First-principles data

As measured, CsCl (Pm-3m) has a band gap of 8.0 eV. GW (G₀W₀@PBE) predicts that β-CsCl has a calculated minimum direct energy gap of 7.689 eV.

GGA-PBEsol predicts that HfPtSi (F-43m) (using the HfNiSi cell parameters) has a calculated minimum direct energy gap of 2.239 eV.

Experimentally, unstrained GaAs (cubic, F-43m) has a band gap of 1.4 eV (298 K). GW (G₀W₀@PBEsol) gives ZB GaAs (uniaxial strain ε = +3% along [001]) a calculated minimum direct energy gap of 1.001 eV.

In the lab, ZnS (sphalerite, F-43m) shows a band gap of 3.8 eV (p-type). HSE predicts that cubic ZnS (under biaxial strain of -3% in the (001) plane) has a calculated minimum direct energy gap of 3.507 eV.